Simulation summary

We ran DFT (r2SCAN) on a NiLa₂C₂(110) slab (space group I4/mmm) and found that its work function is 2.96 eV.
We ran DFT (r2SCAN) on a Mg₂LuLa(110) slab (space group Fm3̄m) and found that its work function is 3.57 eV.
When a L12 CdPt₃(111) slab is calculated with DFT (PBE), the work function is 5.00 eV.
We ran r2SCAN+rVV10 on an IrB(112̄0) slab (space group P6̄m2) and found that its work function is 5.48 eV.
We ran r2SCAN+rVV10 on a ScBa₃Te₅(101̄0) slab (space group P6₃/mcm) and found that its work function is 2.47 eV.
When a Ga₃Zr₂(100) slab (space group Fdd2) is calculated with DFT (r2SCAN), the work function is 3.87 eV.
We ran DFT (PBE) on a BiPd(112̄0) slab (space group P6₃/mmc) and found that its work function is 4.29 eV.
When a RuLa₂(310) slab (space group I4/mcm) is calculated with DFT (PBE), the work function is 2.59 eV.
We ran r2SCAN+rVV10 on a PdMoHf₂(111) slab (space group Fm3̄m) and found that its work function is 3.92 eV.
When the (110) surface of LuAc2Mg (space group Fm-3m) is calculated with DFT (r2SCAN), the work function is 3.13 eV.
We ran r2SCAN+rVV10 on a BeCaSi(001) slab (space group P4/nmm) and found that its work function is 2.32 eV.
We ran r2SCAN+rVV10 on a Tl₂Zr₂N(0001) slab (space group P3̄m1) and found that its work function is 4.42 eV.